Simulation summary

The recoil ejection of HfF from the surface of a-HfO2 with OH at 6.7 per nm², then fluorine-substituted (F for OH, 5.0 per nm²) (E_recoil = 17.33 eV applied to HfF as a whole, directed along the outward surface normal, 3 Hf-O and 2 Hf-F surface bonds, Hf 1.91 Å below the topmost atom, 1.19 nm² cell, 0 K, single trajectory) was studied in r2SCAN molecular dynamics (remark: a learned potential made the glass), where its change in potential energy ΔU at t = 13.3 fs equals 1.59 eV, its change in potential energy ΔU at t = 26.8 fs equals 4.19 eV, its change in potential energy ΔU at t = 41.8 fs equals 6.81 eV, its change in potential energy ΔU at t = 64.3 fs equals 9.22 eV, its change in potential energy ΔU at t = 94.3 fs equals 11.85 eV and its change in potential energy ΔU at t = 130.3 fs equals 12.04 eV.
Within r2SCAN molecular dynamics, one impact of a neutral 25 eV Ar atom on Si(111), with one H on each top Si atom, after 5.2 exchanges per nm² of H for Br (incident along the normal, aimed at a point 0.1 Å from the highest Si atom, on a line that passes 0.11 Å from H 1.5 Å above the top and 0.10 Å from Si at the top, slab at 0 K, depths below the host's highest atom, negative above it) (remark: one trajectory, not a mean) is found to have a change in potential energy ΔU at t = 1.2 fs of -0.03 eV, a change in potential energy ΔU at t = 7.1 fs of 0.09 eV, a change in potential energy ΔU at t = 13 fs of 1.02 eV, a change in potential energy ΔU at t = 19 fs of 4.93 eV, a change in potential energy ΔU at t = 22.1 fs of 7.28 eV and a change in potential energy ΔU at t = 26.5 fs of 4.29 eV.